First-principles data

r2SCAN-D4//ωB97X-D3(BJ) gives gaseous BCl2(NEtMe) (name: dichloro(ethylmethylamino)borane) (remark: not checked against measurements; the ion is at best metastable) a VDE (anion) of 0.77 eV.
ωB97M-V//PBE0-D3(BJ) predicts that the gas-phase reaction In(OtBu)3 + H2O → In(OH)(OtBu)2 + tBuOH (remark: not checked against measurements) has a molar enthalpy of reaction, Δ_rH_m, at 298 K of 8.4 kJ mol⁻¹, a ΔG_rxn at 298 K and 1 bar of -5 kJ mol⁻¹, a ΔG_rxn at 500 K and 1 bar of -17 kJ mol⁻¹ and a ΔG_rxn at 700 K and 1 bar of -30 kJ mol⁻¹.
HSE06 predicts that alpha-Be17Ti2 (r2SCAN-relaxed structure) has a (ρ₀λ)_a, constant mean free path of 17.5 ×10⁻¹⁶ Ω m², a product of bulk resistivity and electron mean free path for current along c, with constant mean free path of 18.1 ×10⁻¹⁶ Ω m² and a ρ×λ figure of merit (constant mean free path, from the isotropic average of the conductivity tensor) of 17.7 ×10⁻¹⁶ Ω m².
transition-state theory on optB88-vdW//r2SCAN+rVV10 predicts that the reaction [C2H5S]* + HfCl4 → Cl* + [C2H5S]HfCl3 at a full inhibitor layer of ethanethiol (bound by EtSH → C2H5S* + ½ H2; 6.3 per nm²), less one molecule per cell, on pristine Ru(0001) (10 Pa gas pressure, 1.57 nm² cell) (remark: not checked against measurements; no saddle was found; the products lie above the transition state; with estimated vibrations) has a log10(r_net / s⁻¹) per site at 150 °C, competing reactions neglected of -8.3, a log10(r_net / s⁻¹) per site at 250 °C, competing reactions neglected of -5.6 and a log10(r_net / s⁻¹) per site at 350 °C, competing reactions neglected of -3.8.
rev-vdW-DF2//r2SCAN+rVV10 gives the reaction AlBr* + F* + SiBr4(g) → AlBr2* + SiFBr3(g) at a top Al atom (originally bonded to 5 F) on α-AlF3(01-12) at the pentacoordinated surface site (1.92 nm² surface cell) (remark: not checked against measurements; a state may be metastable) a reaction energy of ligand uptake of 0.13 eV.
rev-vdW-DF2//PBE0-D3(BJ) predicts that the gas-phase reaction TaCl5 → TaCl4 + Cl has a 298 K enthalpy of reaction of 374.4 kJ mol⁻¹.
r2SCAN+rVV10 predicts that the reaction Al* + 3 F* + Zn(C2H5)2(g) → Al vacancy + AlF2(C2H5)(g) + ZnF(C2H5)(g) at a top Al atom (originally bonded to 3 O and 3 F) on α-Al2O3(0001) slab with a fluorinated surface holding 15.3 F per nm² (1.37 nm² surface cell) (remark: this method missed its lab check on which materials etch) has an overall reaction energy per atom removed of 5.41 eV.
HSE06 gives a near-interface Si dangling bond with three Si neighbours in Al2O3/SiO2/Si(001) (depth 0.5 Å in the Si, upper (001) face against SiO2, interface 1) (remark: one site in one model; one charge is only metastable; this method failed its lab check) a vertical CTL (+1 → 0) referenced to the Si VBM of 0.16 eV, an E(q = 0, geometry of q = +1) − E(q = 0, relaxed geometry) of 0.33 eV and a mass-weighted displacement ΔQ between charge states +1 and 0 of 2.9 amu^½ Å.
HISS predicts that a dangling bond on an As atom bonded to three Ga, near the HfO2–GaAs(110) interface (1.2 Å into the GaAs from interface 2, the lower (110) face of GaAs against HfO2, total charge +1, reaction: As-H + H in a bond of the channel → bare As + H2) (remark: one path at one site in one model; the bonds that change differ from those named; the H2 is bound to the site; a doubtful saddle; no saddle lies above both ends; a lower spin state wasn't relaxed; not checked against measurements) has a ΔE of the transition state vs. lone neutral DB, free H2 and one hole at E_VBM(GaAs) of 0.70 eV.
r2SCAN-D4/SMD//B3LYP-D4 predicts that aqueous-phase Si–C bond cleavage by H2O in a Si(OH)F2-CH3 cluster model of low-k organosilicate glass (microsolvated by 3 additional waters, in pure water, associative channel, not the lowest located) (remark: this method missed its lab check) has an effective activation Gibbs energy at 25 °C (maximum rise above the lowest preceding minimum, reactants included) of 145.2 kJ mol⁻¹.
r²SCAN predicts that one impact of a neutral 25 eV Ar atom on fluorinated m-HfO2(-111) (18.3 F/nm²) (incident along the normal, aimed at a point 0.1 Å from the highest Hf atom, on a line that passes 0.54 Å from F 1.8 Å above the top and 0.10 Å from Hf at the top, slab at 0 K, at the moment of the greatest force on the projectile) (remark: not checked against measurements; one trajectory, not a mean) has a PE vs. resting slab + distant projectile of 9.07 eV.
r²SCAN predicts that V_O–N complex near the a-Al2O3/a-InGaZn4O7 interface (a-InGaZn4O7 side of interface 1, d = 2.2 Å) (remark: one site in one model; the glass itself may hold the carrier; the same calculation in HSE06 missed its lab check) has a thermodynamic transition level ε(0/-1) relative to the valence band maximum of amorphous InGaZn4O7 of 1.02 eV.